First-principles data

With B3LYP-D4/C-PCM with no outer waters, we obtain for [VO2(O2)(OH)]²⁻(aq) (roughly trigonal bipyramidal, singlet, ligand bound by 2 O; ligand, in any protonation state: peroxide) a distance from the vanadium center to the ligand's closest coordinating oxygen of 1.886 Å, a longest bond length from V to the ligand's O of 1.914 Å, a d(V–O_oxo) of 1.655 Å and a V–O(hydroxo) bond length of 1.908 Å.